{"compound": "LuGa2AlO6", "space_group": "R3", "method": "GGA-PBEsol", "remark": "doubtful", "⟨d⟩ from the Lu site to its 6 NNs [Å]": 2.190}
{"compound": "Ga3LuO6", "space_group": "Cm", "method": "GGA-PBEsol", "⟨d⟩ from the Lu site to its 6 NNs [Å]": 2.187}